Computed values

| crystal | case | method | remark | result |
|---|---|---|---|---|
| the reaction Ru(CH2CHCH2)2(cod)* + O* → Ru(CH2CHCH2)(cod)* + CH2CHCH2O* on Ru(0001) precovered with 7.5 O per nm² | 1.59 nm² cell, cod: 1,5-cyclooctadiene | optB88-vdW//rev-vdW-DF2 | the same calculation in rev-vdW-DF2 missed its lab check on clean surfaces' barriers; the barrier may be too high, as the path starts above the reactants' lowest state; only an estimate, as no saddle converged | reaction barrier referenced to the separately adsorbed reactants 1.48 eV |
| SnSSe stacked AbC CaB on a ZrSe2 layer, its S side down and Se side up (S-Sn-Se) | sites lettered from the bottom, anions in capitals, strained to a common lattice | HSE06-D3(BJ) on r²SCAN+rVV10 geometries | not checked against measurements | potential step (top vacuum minus bottom vacuum) 402.1 mV |
| Mn at the coincidence-site interface formed by joining Mo(110) to Ru(0001) | one solute atom per 1.05 nm², matched at 15:16 surface cells, rotated by 24.7°, Ru strained by 3% and 0.9% | r2SCAN | not checked against measurements; an idealized interface, with no sites tried inside the Ru | ΔE_seg (free surface) for a solute moving from a bulk Mo substitutional site onto the Mo fracture surface, negative if bound -0.61 eV |
| polar orthorhombic (Pca21) ZrO2 with Se on 3.12% of the anion sites | stress-free, Zr32O62Se2 cell, single domain, axis 1 the long one and 3 along the polarization as counted from fluorite | LDA | not checked against measurements | piezo coefficient d33 -6.1 pm/V; piezo coefficient d31 5.1 pm/V; piezo coefficient d32 -9.7 pm/V; piezo coefficient d15 -2.4 pm/V; piezo coefficient d24 14.3 pm/V; d33,f piezo coefficient of a clamped thin film (c-axis direction) -7.68 pm/V |
| corundum (alumina) | N_i, net spin 1 μB at charge 0 and 0 μB at charge -1, in a metastable form at charge -1 | HSE06 | such barriers missed their lab check, and real ones can be far lower | classical barrier for electron capture at charge state 0 (configuration-coordinate diagram) 1.11 eV; non-radiative electron-capture barrier by Marcus theory, starting from charge state 0 1.01 eV; classical h⁺ capture barrier (CCD curve crossing, q_initial = -1) 0.96 eV; nonradiative hole capture barrier in the Marcus approximation, charge state -1 before capture 0.83 eV |
| m-hafnium oxide | W_Hf–Ba_Hf pair, charge -1, spin 1/2, about C1 symmetry, nucleus: O with 1 W at 1.92 Å and 2 Hf at 2.09 to 2.19 Å, 1.92 Å from the atom with the most spin | r²SCAN on HSE06 geometries | - | C_Q(¹⁷O) -1.94 MHz; net spin within the atom's Voronoi cell 0.065 electrons |
| amorphous In-Ga-Zn-O (In:Ga:Zn = 3:1:1) | O vacancy with one H 3.0 Å away (charge 0; as H on metal; the missing O was bonded to 2 In, 1 Ga and 1 Zn; the metals nearest to the vacant site are In at 2.0 Å, In at 2.1 Å, In at 2.5 Å, Zn at 2.6 Å and Ga at 3.2 Å) | HSE06 on r²SCAN geometries | not checked against measurements; a learned potential made the glass; this form is never the stable one in HSE06 | root-mean-square width of the entire electron spin resonance spectrum arising from indium, gallium and hydrogen hyperfine interactions 295.2 mT; standard deviation σ of the entire In, Ga and H hyperfine pattern in ESR after removing the nucleus with the largest contribution 144.4 mT; participation ratio (PR) of the spin density as a fraction of a roughly 170-atom cell 0.047 |
| amorphous Ga-Zn oxide (Ga:Zn = 1:1) | hydroxyl's H at interstitial H (charge -1; with two electrons trapped on metals) | HSE06 on r²SCAN geometries | such values missed their lab check, which had only other elements; a learned potential made the glass; some sites may ionize in a larger cell; most sites include a lasting rearrangement of the glass | magnitude of the ²H NQCC C_Q, 33-site average 0.234 MHz; magnitude of the ²H NQCC C_Q, lowest of 33 sites 0.107 MHz; ²H nuclear quadrupole coupling constant C_Q (absolute value, maximum over 33 sites) 0.315 MHz; standard deviation (1σ) of the magnitude of the ²H quadrupolar coupling constant C_Q over 33 sites 0.052 MHz; ²H nuclear quadrupole coupling constant C_Q for H on O coordinated to 1 Ga and 1 Zn (mean absolute value, 12 sites) 0.241 MHz; ²H nuclear quadrupole coupling constant C_Q for H on O coordinated to 1 Ga and 2 Zn (mean absolute value, 8 sites) 0.213 MHz |